First-principles data

HSE06 on r2SCAN geometries run on InGaZnO4 (amorphous, quench rate = 3 K/ps), H atom (of a hydroxyl; nearest O at 0.972 and 2.17 Å; its O has Zn at 2.04 Å (which has 5 O), Ga at 2.06 Å (5 O), Zn at 2.15 Å (6 O)) at interstitial H (charge -1; as a hydroxyl; nearest metals Zn at 2.5 Å, Zn at 2.6 Å, Ga at 2.7 Å, Zn at 2.8 Å and Ga at 3.2 Å) (remark: such values missed their lab check, which had only other elements; a learned potential made the glass; metals trap two of the electrons, and in HSE06 such forms are almost never as stable as charge +1; includes a lasting rearrangement of the glass) finished: ²H quadrupole coupling constant C_Q = 0.276 MHz, electric field gradient asymmetry parameter = 0.05